Simulation summary

CrFeCo4Ge2 (space group No. 166) ((0001) in-plane biaxial strain of +2%, no out-of-plane cell relaxation) was studied in PBEsol, where its total magnetic moment per atom equals 1.2 Bohr magnetons per atom.

GeTi2VO8 (space group No. 35) was studied in revPBE, where its total magnetic moment per atom equals 0.1 Bohr magnetons per atom.

ordered TiCl1.5I1.5 (space group No. 6) (+2.25% axial strain along [010] at fixed cross-section) was studied in PBE+D3(BJ), where its total magnetic moment per atom equals 0.0 Bohr magnetons per atom.

Within PBEsol, MnFe2Ni5 (space group C222) (+1% biaxial strain in the (001) plane) is found to have a total magnetic moment per atom of 1.4 Bohr magnetons per atom.